First-principles data

According to r2SCAN+rVV10 with HSE06 band edges, the cubic CaO (100)/rhombohedral AlF3 (11-20) interface, lattice match 2 has a valence band step from AlF3 to CaO of 4.39 eV and a conduction band step from AlF3 to CaO of -1.04 eV.

According to r2SCAN+rVV10, cubic LaPt2 (111) covered by fcc Pt (111) has a work of separation of 4.12 J m⁻², a closest atomic contact across the interface of 2.59 Å and a ΔΦ (Pt relative to LaPt2) of 2.45 eV.

According to r2SCAN+rVV10, monolayer GaTe on Bi(0001) has an unrelaxed work of separation W_sep of 0.237 J m⁻², a vertical distance between the monolayer and the surface of 3.53 Å, a work function Φ of the contact of 4.20 eV and a shift of the vacuum level caused by the 2D overlayer of -0.214 eV.

At the HSE06 with spin–orbit coupling level, the GaAs/Al0.3125Ga0.6875As0.875Sb0.125 interface, coherently strained to (001)-oriented GaAs shows a conduction band step from GaAs to Al0.3125Ga0.6875As0.875Sb0.125 of 0.228 eV, a valence band step from Al0.3125Ga0.6875As0.875Sb0.125 to GaAs of -0.0539 eV, a calculated bandgap of GaAs of 1.30 eV and a calculated bandgap of Al0.3125Ga0.6875As0.875Sb0.125 of 1.48 eV.